Computed values

When monoclinic Ga4P3Sb in Cm, monoclinic is calculated with GGA-PBEsol, the calculated minimum direct band gap is 0.282 eV.
We ran HSE06 hybrid DFT on monoclinic VNbO4(110) surface in C2/m, monoclinic (3.7 Å film) and found that its net magnetic moment μ is 0.33 μ_B/atom.
We ran AM05 on a neutral Sb interstitial (Sb_i) in hexagonal Zr5Sb3 in P63/mcm, hexagonal (48-atom cell, Sb-rich) (remark: doubtful: it includes the strain energy of another functional's geometry) and found that its ΔE_f is -2.10 eV.
We ran r2SCAN meta-GGA on an I-on-Se substitution (ISe) in monoclinic Ag2CdSnS2Se2 in C2, monoclinic (1 in 8) and found that its unit-cell parameter a is 13.56 angstrom, its unit-cell parameter b is 5.881 angstrom, its c is 5.911 angstrom, its mean dopant-site bond length (CN = 4) is 3.012 angstrom and its relative variation of the volume per atom is 2.036 %.
We ran HSE12s on monoclinic CaYCuTe3(010) surface in P21/m, monoclinic (4.2 Å film) and found that its ionization potential is 5.55 eV.
When Sr substituting for Bi in Bi2Ge3O9 in P63/m (1 in 4) is calculated with GGA-PBEsol, the cell spin magnetic moment is 0.993 μB and the largest on-site spin moment is 0.153 μB.
When rhombohedral Ta2Mn3Ni in R-3m, rhombohedral is calculated with r2SCAN meta-GGA, the N(E) within ~0.4 eV of E_F is 0.861 states/eV per atom.
When the (001) surface plane of orthorhombic LiO (lithium peroxide) in Pnma, orthorhombic (15.4 Å film) is calculated with HISS (remark: doubtful: it includes the strain energy of another functional's geometry), the surface energy σ is 0.95 J m-2.
We ran HSE06 hybrid DFT on neutral interstitial Li (Li_i) in monoclinic Cd2Zn2Se3Te in Pm, monoclinic (32-atom cell) and found that its calculated largest energy gap near the Fermi level is 1.574 eV and its calculated HOMO-LUMO energy gap ΔE_HL is 0.000 eV.
When tetragonal V2MoWO10 in P-4, tetragonal is calculated with r2SCAN meta-GGA, the net magnetic moment μ is 0.14 μ_B/atom.
We ran SevenNet-l3i5 (machine-learned potential) on monoclinic In3GaPSb3 in Cm, monoclinic and found that its compression modulus is 43 GPa.
When neutral interstitial H (H_i) in rhombohedral CaIn2SnO6 in R3, rhombohedral (30-atom cell) is calculated with HSE06 hybrid DFT, the calculated largest energy gap near the Fermi level is 2.680 eV and the calculated HOMO-LUMO energy gap ΔE_HL is 0.000 eV.
We ran r2SCAN meta-GGA on the (001) surface of Co2Ge in P4/nmm (11.7 Å film) and found that its net magnetic moment μ is 0.90 μ_B/atom.
We ran r2SCAN meta-GGA on a neutral vacancy on the Au sublattice (VAu) (site 5 of 5) in monoclinic La2Au7Al3 in P2/m, monoclinic (24-atom cell) and found that its N(E) within ~0.4 eV of E_F is 0.459 states/eV per atom.
When a Ge-on-Ga substitution (GeGa) (site 1 of 4) in orthorhombic In3Ga5P8 in Fmm2, orthorhombic (1 in 10) is calculated with DFT-LDA (remark: doubtful: it includes the strain energy of another functional's geometry), the substitution energy E_sub is 1.44 eV.
When a S-on-I substitution (SI) in cubic Rb3OI in Pm-3m, cubic (1 in 8) is calculated with r2SCAN meta-GGA, the cell spin magnetic moment is 1 μB and the largest on-site spin moment is 0.138 μB.
When triclinic MgZn5Ge3O12 in P1, triclinic is calculated with SevenNet-l3i5 (machine-learned potential), the transverse wave speed c_T in a polycrystalline solid is 2.601 km s⁻¹ and the Θ_D (elastic) is 363.4 K.
We ran HSE06 hybrid DFT on a neutral O vacancy (2-fold site) in NiBi2PtO6 in R3 (30-atom cell) and found that its maximum displacement of a host atom from its unrelaxed position is 0.265 angstrom.
When the (11-20) surface of YGaGe in P3m1 (10.3 Å film) is calculated with r2SCAN meta-GGA (remark: doubtful: the cell's symmetry or starting geometry may have kept it from a lower structure), the work function Φ is 4.12 eV.
We ran r2SCAN meta-GGA on tetragonal Ag2Al(100) surface in P4/nmm, tetragonal (4.3 Å film) and found that its work function Φ is 4.28 eV.
When Sr2OPo in P4/nmm is calculated with GGA-PBEsol, the heat of formation is -2.16 eV atom⁻¹.
When the (111) surface of PtGe2 in Fm-3m (10.4 Å film) is calculated with TM, the work function Φ is 4.40 eV.
We ran r2SCAN meta-GGA on a neutral vacancy on the O sublattice (VO) (next to 2 Ga and 1 W) in orthorhombic Ga2MnWO8 in Cmmm, orthorhombic (24-atom cell, from the pure elements) and found that its ΔE_f is 4.00 eV.
We ran HSE06 hybrid DFT on orthorhombic CaIrGaSn in Cmc21, orthorhombic (remark: doubtful: it includes the strain energy of another functional's geometry) and found that its heat of formation is -0.65 eV atom⁻¹.